Simulation summary

Ca6FeN5 (space group Pnma, orthorhombic) by r²SCAN -> rigidity modulus 38 GPa, Young's modulus of elasticity 99 GPa
Ga5Al10Sb8As7 (space group C2, monoclinic) by r2SCAN+rVV10 -> rigidity modulus 38 GPa, Young's modulus of elasticity 96 GPa
AcTa2O6 (space group P4/mmm) by r2SCAN+rVV10 -> rigidity modulus 117 GPa, Young's modulus of elasticity 299 GPa
ZnBe15O16 (space group R3m) by r²SCAN -> rigidity modulus 148 GPa, Young's modulus of elasticity 361 GPa
LiCd3 (space group Pm-3m, cubic) by r²SCAN -> rigidity modulus 14 GPa, Young's modulus of elasticity 38 GPa
Y2InB2 (space group P-6m2, hexagonal) by r²SCAN -> rigidity modulus 47 GPa, Young's modulus of elasticity 121 GPa
ZrSi (space group I4_1/amd, tetragonal) by r²SCAN -> rigidity modulus 96 GPa, Young's modulus of elasticity 238 GPa
Cs2NaAcF6 (space group Fm-3m, cubic) by r²SCAN -> rigidity modulus 15 GPa, Young's modulus of elasticity 38 GPa
Na5AgP6O18 (space group P1, triclinic) by r2SCAN+rVV10 -> rigidity modulus 20 GPa, Young's modulus of elasticity 54 GPa
Nb9AuIn (space group R3m, rhombohedral) by PBEsol -> rigidity modulus 50 GPa, Young's modulus of elasticity 137 GPa
In2SnTe2Se2 (space group P-3m1, trigonal) by r2SCAN+rVV10 -> rigidity modulus 11 GPa, Young's modulus of elasticity 30 GPa
K2FeO4 (space group Pnma, orthorhombic) by r2SCAN+U -> rigidity modulus 16 GPa, Young's modulus of elasticity 40 GPa